triclinic Mn3Na2O7 (space group P-1, no. 2)
functional: r²SCAN+U
effective density of valence states at 300 K: 9.2e+20 per cm³
distance to the next valence band of its spin: 0.01 eV
distance to the valence top of the other spin: 0.57 eV

Ga2UCl6 (space group P21/c)
functional: r²SCAN+U
effective density of valence states at 300 K: 5.5e+20 per cm³
distance to the next valence band of its spin: 0.00 eV
distance to the valence top of the other spin: 0.36 eV

rhombohedral Ca3Cr2O18Se6 (space group R-3c, no. 167)
functional: r²SCAN+U
effective density of valence states at 300 K: 3.2e+20 per cm³
distance to the next valence band of its spin: 0.00 eV
distance to the valence top of the other spin: 0.48 eV

monoclinic Cl6FeInRb (space group C2, no. 5)
functional: r²SCAN+U+rVV10
effective density of valence states at 300 K: 8.3e+20 per cm³
distance to the next valence band of its spin: 1.34 eV
distance to the valence top of the other spin: 0.79 eV

NaPu(PO4)2 (space group C2/m)
functional: r2SCAN
effective density of valence states at 300 K: 1.5e+20 per cm³
distance to the next valence band of its spin: 0.20 eV
distance to the valence top of the other spin: 0.11 eV

triclinic C14H16N6NiO4S2 (space group P-1, no. 2)
functional: r²SCAN+rVV10
effective density of valence states at 300 K: 7e+20 per cm³
distance to the next valence band of its spin: 0.09 eV
distance to the valence top of the other spin: 0.07 eV

KPbCrF6 (space group P-31c)
functional: r²SCAN+U
effective density of valence states at 300 K: 2.1e+20 per cm³
distance to the next valence band of its spin: 0.01 eV
distance to the valence top of the other spin: 1.17 eV

rhombohedral B2Cs2O6U (space group R-3m, no. 166)
functional: r²SCAN+U
effective density of valence states at 300 K: 3.7e+20 per cm³
distance to the next valence band of its spin: 0.21 eV
distance to the valence top of the other spin: 1.86 eV

monoclinic Na6NiO4 (space group Cc, no. 9)
functional: r²SCAN+U
effective density of valence states at 300 K: 4.7e+20 per cm³
distance to the next valence band of its spin: 0.00 eV
distance to the valence top of the other spin: 0.37 eV

BaFeF5 (space group P21/c)
functional: r²SCAN+U
effective density of valence states at 300 K: 7e+20 per cm³
distance to the next valence band of its spin: 0.00 eV
distance to the valence top of the other spin: 0.04 eV

trigonal Cs3EuO6Sb2 (space group P-3m1, no. 164)
functional: r2SCAN
effective density of valence states at 300 K: 3.5e+20 per cm³
distance to the next valence band of its spin: 0.10 eV
distance to the valence top of the other spin: 0.09 eV

triclinic BaLa3O12Ti4 (space group P1, no. 1)
functional: r²SCAN+U
effective density of valence states at 300 K: 2e+20 per cm³
distance to the next valence band of its spin: 0.06 eV
distance to the valence top of the other spin: 0.07 eV

hexagonal FrNpTe2 (space group P63/mmc, no. 194)
functional: r²SCAN+rVV10
effective density of valence states at 300 K: 1.1e+19 per cm³
distance to the next valence band of its spin: 0.00 eV
distance to the valence top of the other spin: 1.13 eV

triclinic BaCr10S16 (space group P-1, no. 2)
functional: r2SCAN
effective density of valence states at 300 K: 5.7e+20 per cm³
distance to the next valence band of its spin: 0.01 eV
distance to the valence top of the other spin: 0.00 eV

triclinic Cr2NiO24P6Ti3 (space group P1, no. 1)
functional: r²SCAN+U
effective density of valence states at 300 K: 5.5e+20 per cm³
distance to the next valence band of its spin: 0.45 eV
distance to the valence top of the other spin: 2.09 eV

triclinic CoO7Rb4Si2 (space group P-1, no. 2)
functional: r²SCAN+U
effective density of valence states at 300 K: 4.6e+20 per cm³
distance to the next valence band of its spin: 1.07 eV
distance to the valence top of the other spin: 0.97 eV

monoclinic GaLa2NiO6 (space group P21/c, no. 14)
functional: r²SCAN+U
effective density of valence states at 300 K: 1.8e+19 per cm³
distance to the next valence band of its spin: 0.79 eV
distance to the valence top of the other spin: 0.82 eV

monoclinic BaFe4O7Tm (space group P21, no. 4)
functional: r²SCAN+U
effective density of valence states at 300 K: 1.4e+21 per cm³
distance to the next valence band of its spin: 0.00 eV
distance to the valence top of the other spin: 0.09 eV

orthorhombic La3CmO7 (space group Cmcm, no. 63)
functional: r2SCAN
effective density of valence states at 300 K: 3.1e+19 per cm³
distance to the next valence band of its spin: 0.70 eV
distance to the valence top of the other spin: 0.77 eV

PbEuZr2O6 (space group Imm2)
functional: r2SCAN
effective density of valence states at 300 K: 2.5e+21 per cm³
distance to the next valence band of its spin: 0.00 eV

triclinic C32H28Cl2CuN4O2 (space group P-1, no. 2)
functional: r²SCAN+rVV10
effective density of valence states at 300 K: 6.4e+20 per cm³
distance to the next valence band of its spin: 0.35 eV
distance to the valence top of the other spin: 0.37 eV

Li2ScNpCl8 (space group P2/m)
functional: r²SCAN+rVV10
effective density of valence states at 300 K: 4.2e+20 per cm³
distance to the next valence band of its spin: 0.15 eV
distance to the valence top of the other spin: 2.42 eV

CdMnH2Cl8 (space group C2/m)
functional: r²SCAN+U+rVV10
effective density of valence states at 300 K: 5.1e+20 per cm³
distance to the next valence band of its spin: 0.01 eV
distance to the valence top of the other spin: 0.03 eV

triclinic MgO20P4V4 (space group P-1, no. 2)
functional: r²SCAN+U
effective density of valence states at 300 K: 1.1e+21 per cm³
distance to the next valence band of its spin: 0.04 eV
distance to the valence top of the other spin: 0.81 eV